Calculated properties

| crystal | space group | system | measured | method | result |
|---|---|---|---|---|---|
| (11-20)-oriented ZnNiPd2Sc4 surface | R-3m | 11.5-Å-thick slab | - | HSE03 | WF 3.52 eV |
| Ni3AgY2Ge4 | C222 | Al_Ge (site 2 of 3), site fraction 1/12 | - | PET-OMat-S (machine-learned potential) | ΔE_sub -0.23 eV |
| Sn2Pb3S2Te3 | Cm | - | - | PET-OMAD-S (machine-learned potential) | lowest q = 0 optical phonon frequency ν_opt (minus sign if imaginary) 31.83 cm^-1 |
| Bi2Sb4S2Te7 | P3m1 | V_Bi^{×} (next to 6 Te), 45-atom simulation cell | - | r²SCAN+D3(BJ) | mean radial shift ⟨Δr⟩ of the defect's first neighbours (negative if inward) -0.096 angstrom; maximum displacement of a host atom from its unrelaxed position 0.356 angstrom |
| FeCr3Nb2 | R-3m | Sc_Nb, site fraction 1/8 | - | SOGGA | density of states N(E) averaged over approximately EF ± 0.4 eV 1.208 states/eV per atom; spin polarisation of the electronic states near the Fermi level 10.54 %; total spin moment ms of the cell 6.64 μB; largest atomic spin magnetic moment 1.429 μB |
| orthorhombic ZnGeN2 | - | B_Ge, site fraction 1/8 | undoped ZnGeN2 (Pna21): band gap 3.2 eV | LAK | calculated largest gap near EF 2.882 eV; calculated E_LUMO − E_HOMO 0.000 eV |
| cinnabar-type CdTe | - | Ru_Cd, site fraction 1/12 | - | DFT-PBEsol | unit-cell edge length a 4.487 angstrom; unit-cell edge length c 10.19 angstrom; mean dopant-site bond length (CN = 4) 2.610 angstrom; relative variation of the volume per atom -2.156 % |
| Tl2SrP2 | C2/m | - | - | DFT-PBEsol | calculated VBM–CBM gap 0.00 eV |